DFT results

Q: What does r2SCAN give for ZrPd2P2 (space group P-3m1)?
A: The compression modulus is 155 GPa.

Q: What does r2SCAN give for a (001)-oriented Cr2K2MnSe6 surface (space group C2/m)?
A: The surface energy γ is 0.32 J/m^2.

Q: What does Meep, on r2SCAN give for AlAu2Zr (space group Fm-3m) (gap: HSE06)?
A: The reticle-induced offset in best focus between two pitches is 6.4 nm and the dense-line contrast of the mask is 94.9 %.

Q: What does r2SCAN give for AlB2Ti2 (space group Cmmm)?
A: The λep⟨(ħω)²⟩ in r²SCAN, including any correction for spin–orbit coupling is 410 meV², the ω_log (r2SCAN, with any SOC correction) is 33.8 meV and the depairing current density Jd of the defect-free crystal is 0.00 MA/cm².

Q: What does r2SCAN give for a (0001)-oriented Nb2O9Sr4 surface (space group P63/m)?
A: The surface energy γ is 0.82 J/m^2.

Task: estimate the r2SCAN+rVV10 result for C3In2N6 (space group R-3c).
Answer: volume 13.9 Å³ per atom

Task: estimate the r2SCAN+rVV10 result for O7Si2SrZr (space group P21/c).
Answer: net spin moment 0.00 μB per atom

Task: estimate the phonons at Γ and the response to a field (r2SCAN+rVV10) result for pyrite-type CdSe2.
Answer: DC dielectric constant specified in the AMSET settings 15.5 and effective polar-mode energy Epo 18 meV

Task: estimate the r2SCAN result for Mo4Sc3 (space group I4/mmm).
Answer: calculated density 6.56 g/cm³, energy relative to competing phases 30 meV/atom and electronic density of states at the Fermi level N(EF) 0.83 per eV per atom

Task: estimate the r2SCAN+U result for clinopyroxene CaGe2MnO6.
Answer: volume 12.4 Å³ per atom

Task: estimate the phonons at Γ and the response to a field (r2SCAN+rVV10) result for BeTe4Zn3 (space group I-42m) (temperature: 900, bands: hse06, carriers: holes, doping: 19).
Answer: DC dielectric constant specified in the AMSET settings 9.9 and effective polar-mode energy Epo 27 meV

Task: estimate the r2SCAN result for HfTiZnN (space group P63mc).
Answer: net spin moment 0.00 μB per atom